{"formula": "amorphous 1:3:2 indium-gallium-zinc oxide", "case": "In atom (neighbours O at 2.10, 2.17, 2.23, 2.25, 2.33 and 2.33 Å; nearest metal Zn at 3.27 Å; 5.01 Å from the defect) at an O vacancy (charge +1; the missing O was bonded to 2 Ga and 1 Zn; nearest metals Ga at 1.7 Å, Ga at 1.7 Å, Zn at 2.6 Å, Ga at 3.3 Å and Zn at 3.5 Å)", "xc": "HSE06 on r2SCAN geometries", "remark": "a learned potential made the glass; this form is never the stable one in HSE06", "net s spin on the atom (in its PAW sphere) [electrons]": 0.003, "net p spin on the atom (in its PAW sphere) [electrons]": 0.002, "net d spin on the atom (in its PAW sphere) [electrons]": 0.001}
{"formula": "bare (111)-oriented aluminum surface", "case": "surface Al atom (bonded to 8 Al, and to O of the adsorbate; 0.2 Å above the adsorbate-free surface's top heavy atom) beside the adsorbed product of the step MoO2Cl2 → MoO2Cl* + Cl*, coverage 0.91 per nm²", "xc": "r2SCAN ΔSCF on r2SCAN+rVV10 geometries", "remark": "its lab check passed, but had no case like this; not fully relaxed in its magnetic state; the product may have lower forms", "core-level Al 2p3/2 binding energy (from the Fermi level, calibrated to one measured line) [eV]": 72.89, "core-level Al 2p3/2 binding-energy shift (relative to the substrate's own line) [eV]": 0.24, "initial-state part of the Al 2p3/2 shift (relative to the substrate's own line) [eV]": 0.05, "final-state (screening) part of the Al 2p3/2 shift (relative to the substrate's own line) [eV]": 0.19}
{"formula": "a-Al2O3 with Ru(0001) top and bottom electrodes", "case": "O atom (bonded to 1 Al at 1.72 Å and 1 Ru at 1.95 Å with an angle of 116°; 1.9 Å into the amorphous Al2O3 from the electrode's outer plane) in a stack", "xc": "PBEsol ΔSCF on r2SCAN geometries", "remark": "atoms' shifts narrowly missed their lab check; one small model of the interface; the stack has a lower, rebuilt form; the oxide's binding energies are probably too high", "core-level O 1s binding energy (from the Fermi level, calibrated to one measured line) [eV]": 529.41}
{"formula": "beta-Ga2O3", "case": "Mg dopant on a Ga site, on the 4i site with 6 O neighbours at a mean 2.00 Å", "xc": "HSE06", "remark": "a lower state may be missing; not checked against measurements", "emission width at 300 K (electron capture at charge 0) [eV]": 0.70}